Calculated properties

| Crystal | Space group | System | Functional | ¹⁷O A_iso [MHz] | ¹⁷O anisotropic hfi parameter (A∥ − a)/2 [MHz] | eQV_zz/h at the ¹⁷O nucleus [MHz] | net unpaired spin inside the atomic Voronoi polyhedron [electrons] |
|---|---|---|---|---|---|---|---|
| alpha-quartz silicon(IV) oxide | #154 | Ir at an interstitial site, charge +1, spin 1, about C2 symmetry, nucleus: O with 2 Si at 1.63 Å, 2.67 Å from the atom with the most spin, mean of 2 alike | PBEsol on HSE06 geometries | -19.7 | -5.25 | -4.98 | 0.079 |